Q: What does DFT-r2SCAN give for Bi2Sr2S5 (C2/m, No. 12)?
A: The average distance from Sr to its 7 nearest neighbors is 3.136 Å.